Simulation summary

the gas-phase protolysis Mo(CH3O)2F4 + CH3OH → Mo(CH3O)3F3 + HF by ωB97X-D3(BJ) -> reacting Mo-F bond length in reactant 1 1.88 Å, Mayer bond index for the Mo-F bond that reacts in the first reactant 0.85, net charge on the Mo atom in reactant 1 by Hirshfeld partitioning 1.05 e, length of the reacting H–O bond in the second reactant 0.96 Å, Mayer bond index for the H-O bond that reacts in the second reactant 0.98
TS of the ligand exchange MoF5(g) + SiH(CH3)3(g) → MoHF4(g) + SiF(CH3)3(g), doublet reaction channel by ωB97X-V -> breaking molybdenum–fluorine bond distance 2.00 Å, MBO of the breaking Mo–F bond 0.48, breaking silicon–hydrogen bond distance 1.77 Å, MBO of the breaking Si–H bond 0.31, Mo···H separation in the nascent bond 1.76 Å, MBO(Mo···H) for the bond being formed 0.62
TS of the protolysis Mo(OH)3F3(g) + H2O(g) → Mo(OH)4F2(g) + HF(g), S = 0 pathway by ωB97X-D3(BJ) -> breaking molybdenum–fluorine bond distance 2.46 Å, MBO of the breaking Mo–F bond 0.33, breaking hydrogen–oxygen bond distance 1.43 Å, MBO of the breaking H–O bond 0.22, Mo···O separation in the nascent bond 2.06 Å, MBO(Mo···O) for the bond being formed 0.73
gas-phase reaction MoF5 + N2H4 → Mo(NH2NH)F4 + HF by ωB97X-D3(BJ) -> reacting Mo-F bond length in reactant 1 1.81 Å, Mayer bond index for the Mo-F bond that reacts in the first reactant 0.96, net charge on the Mo atom in reactant 1 by Hirshfeld partitioning 1.08 e, length of the reacting H–N bond in the second reactant 1.02 Å, Mayer bond index for the H-N bond that reacts in the second reactant 0.99